Simulation summary

crystal & space group & case & method & remark & calculated electronic band gap [eV] \\
\hline
(001) orthorhombic InAgSr3 surface & Cmcm & film 11.3 angstroms in thickness & GAM & - & 0.00 \\
(110) cubic InAgIrMg surface & F-43m & film 4.6 angstroms in thickness & GGA-PBEsol & - & 0.00 \\
Sc4AgZn & P4/mmm & (110) surface, 6.9 Å film & HSE & - & 0.00 \\
hexagonal Au4Mg6Ba & P-6m2 & - & HSE & - & 0.00 \\
InGa4Al & C2/m & (100) surface, 6.8 Å film & r²SCAN & - & 0.00 \\
hexagonal GaMn4C2As & P-6m2 & - & HSE & - & 0.00 \\
(11-20) trigonal IrBaSbO6 surface & P312 & film 5.3 angstroms in thickness & BLYP & - & 0.78 \\
Sc4Zn3Si & R-3m & (10-10) surface, 4.0 Å film & HSE & - & 0.00 \\
(110) tetragonal ordered IrIn0.2Ga0.8 surface & P4/mmm & film 6.3 angstroms in thickness & GGA-PBEsol & - & 0.00 \\
(110) triclinic Zr4HfN surface & P-1 & film 7.4 angstroms in thickness & r²SCAN & - & 0.00 \\
orthorhombic Mo3NbTi2 & Amm2 & - & HISS & - & 0.00 \\
(10-10) rhombohedral Ni3PdSc4 surface & R-3m & film 5.2 angstroms in thickness & HSE & - & 0.00 \\
ScBi3Se6 & P21/m & (010) surface, 4.0 Å film & DFT-LDA & - & 1.28 \\
Mo3S2SeTe3 & Cm & sheet, 1 layer & mTASK & - & 1.51 \\
Sn2Ge3C & P3m1 & - & HSE & - & 0.00 \\
tetragonal ordered LaBiO2I1.5Br0.5 & I4mm & - & evGW0@r2SCAN & - & 3.24 \\
(100) tetragonal InTl4Br5 surface & I4/m & film 5.2 angstroms in thickness & HSE & - & 3.28 \\
(001) orthorhombic MoTi2Ge2Si4 surface & C222 & film 13.1 angstroms in thickness & r²SCAN & - & 0.00 \\
monoclinic InAl2YN4 & P2/m & - & GW (G0W0 from PBEsol) & - & 2.21 \\
(100) tetragonal CoCdOS surface & P4/nmm & film 11.2 angstroms in thickness & HSE & doubtful: the run may have ended in a false, metastable or unconverged electronic or spin state & 0.00 \\
ScInS2 & P63/mmc & - & AM05 & - & 0.44 \\
Zr5Se4 & I4/m & (110) surface, 21.9 Å film & r²SCAN & - & 0.00 \\
(100) tetragonal La2SrS2F4 surface & I4/mmm & film 8.0 angstroms in thickness & HISS & - & 3.92 \\
TaCo4Al5 & P4/mmm & (110) surface, 8.0 Å film & vdW-DF-cx & - & 0.00 \\